DFT results

Ni4AlGaSi2Ge4 (P1), 1 + 1 superlattice / PET-OMat-S (machine-learned potential) / G_Hill: 67.95 GPa / E_VRH: 173.2 GPa / frequency of the highest optical mode at Γ in the computed cell: 325.7 cm⁻¹ / Hill-averaged Poisson ratio: 0.274 / speed of sound (longitudinal, polycrystalline): 5.776 km/s / v_t (polycrystal): 3.222 km/s
orthorhombic O2PbSn (Pmn2_1, No. 31), superlattice, 2/2 stacking / HSE06 / m_e*: 0.36 mₑ
orthorhombic AgAl4CoNiPt (Pmm2, No. 25), superlattice, 2/2 stacking / MACE-MPA-0 (machine-learned potential) / G_Hill: 51.90 GPa / E_VRH: 140.3 GPa / Hill-averaged Poisson ratio: 0.352 / speed of sound (longitudinal, polycrystalline): 5.287 km/s / v_t (polycrystal): 2.529 km/s / elastic Debye temperature θ_D: 355.4 K
hexagonal ordered Sc2In0.5Ga0.5S (P-6m2, No. 187), superlattice, 1/1 stacking / HSE06 / density of electronic states g(E) within roughly 0.4 eV on either side of the Fermi level: 0.409 states/eV per atom
monoclinic ordered Cd0.5Zn0.25Hg0.25S (Pm, No. 6), superlattice, 1/1 stacking / LDA / V/N: 22.9 A^3/atom
Mg2C (Fm-3m) / HSE06 / a: 5.411 Å / mass per unit volume: 2.542 g cm⁻³ / nearest-neighbor distance averaged over all atoms: 2.343 Å / average distance between Mg and its 4 nearest neighbours: 2.343 Å [expt.: density 2.503 g/cm³ (cubic)]
tetragonal Li2RbTe2Tl (P4mm, No. 99) / MACE-MPA-0 (machine-learned potential) / heat of formation: -0.88 eV atom⁻¹
rhombohedral ordered Ta0.5Nb0.5S2 (R3m, No. 160), superlattice, 1/1 stacking / SG4 / density of electronic states g(E) within roughly 0.4 eV on either side of the Fermi level: 0.549 states/eV per atom